formula, system, theory, remark, charge state with the lowest formation energy at every Fermi level in the In0.5Ga0.5As gap [e]
a Ga dangling bond (backed by two As and one O) with added NH2 near the interface of Al2O3 on cation-terminated In0.5Ga0.5As(001), "0.4 Å into the In0.5Ga0.5As from interface 1, the upper cation-terminated (001) face of In0.5Ga0.5As against Al2O3", HSE06, one site in one model; shallow levels aren't counted; a lower structure may be missing, 0.00